Simulation summary

1. Li2FeIO6 (space group R-3): PET-OMat, Reuss's bound at 300 K, on a structure that the potential relaxed and DFT didn't MLIP-predicted bulk modulus (Reuss average) at 300 K 109.8 GPa
2. CuAc2CsS4 (space group Cmcm, no. 63), element: Cu: PBEsol, harmonic softest optical mode frequency at q = 0 in GGA-PBEsol (negative if unstable) 35 cm⁻¹, highest Γ-point phonon frequency without LO-TO splitting (PBEsol) 319 cm⁻¹, minimum phonon wavenumber over wave vectors that double the unit cell (DFT-PBEsol, negative when imaginary) 21 cm⁻¹, PBEsol frequency of the most unstable phonon mode (negative, or 0 if no mode is unstable) 0 cm⁻¹, maximum lattice vibrational frequency at the PBEsol level 327 cm⁻¹, centroid of the PBEsol phonon density of states 145 cm⁻¹
3. Na2S2 (sodium disulfide) (space group Immm, no. 71): r2SCAN theoretical density 1.96 g cm⁻³, formation energy ΔEcp relative to the most competing phases 42 meV per atom, cohesive energy of the solid 2.98 eV/atom; vs measured: Na2S2 (α, Na2O2 type, P-62m): density 2.01 g/cm³
4. Ga2Pd8LaLi6 (space group I4/mmm, no. 139): a learned potential, Reuss's bound at 300 K, on a structure that the potential relaxed and DFT didn't MLIP-predicted bulk modulus (Reuss average) at 300 K 82.3 GPa